Crystal & Symmetry & System & Method & Result \\
\hline
intermetallic CaIn & I4/mmm & (100) slab, 3.6 Å thick layer & GGA-PBEsol & mean density of states in a window of roughly ±0.2 eV centred on E_F 1.120 states/eV per atom \\
GeBiSbTe₄ & - & neutral Te-site vacancy (next to 3 Bi and 3 Ge) in a sheet, 28-atom supercell, referenced to the pure elements & PET-OMat-S (machine-learned potential) & energy of formation 1.89 eV \\
zirconium titanium hydride ZrTiH₂ & P4̄m2 & - & LDA & mean density of states in a window of roughly ±0.4 eV centred on E_F 0.669 states/eV per atom \\
GeSi7 & P3m1 & Bi substituting for Ge, 1 in 4 & r²SCAN & substitutional energy 1.87 eV \\
manganese iridium germanide Mn₂IrGe & F4̄3m & - & GGA-PBEsol & mean density of states in a window of roughly ±0.2 eV centred on E_F 0.721 states/eV per atom; mean Fermi velocity ⟨v_F⟩ 2.076 10⁵ m/s; spin polarisation near the Fermi level 97.93 %; largest local magnetic moment (spin contribution) 2.880 μB \\
tantalum tungsten molybdenum nitride Ta₂WMoN₄ & P6̄m2 & Pb incorporated on the W sublattice, site fraction 1/4 & SevenNet-l3i5 (machine-learned potential) & substitutional energy 3.65 eV \\
Hf₄CN₃ & C2/m & (010) slab, 6.5 Å thick layer & PET-OMat-S (machine-learned potential) & surface energy γ 2.57 J/m^2 \\
intermetallic TiRhCoAl & P4mm & - & MACE-MPA-0 (machine-learned potential) & volume per atom 13.4 Å³/atom \\